1. orthorhombic Pd3Cu3Au2 [Cmmm, #65], under biaxial strain of -1% in the (001) plane: SevenNet-l3i5 (machine-learned potential) V/N 14.7 Å³/atom
2. rhombohedral MgHf2N [R-3m, #166], C2/m starting geometry: MACE-MPA-0 (machine-learned potential) V/N 17.2 Å³/atom
3. hexagonal Ti4AlC2O [P-6m2, #187]: HSE06 V/N 11.7 Å³/atom
4. tetragonal Sc5In4Ge [P4/mmm, #123], under biaxial strain of +3% in the (110) plane: r2SCAN V/N 22.4 Å³/atom